Calculations on Li7Nb8O24 (P1) with r2SCAN yield an elastic constant (C45) of -0.9 GPa, an elastic constant (C46) of 0.0 GPa and an elastic constant (C56) of 0.9 GPa. With r2SCAN, we obtain for Ni2Pt3Cu3 (Immm) an elastic constant (C44) of 88.2 GPa, an elastic constant (C55) of 96.1 GPa and an elastic constant (C66) of 88.1 GPa.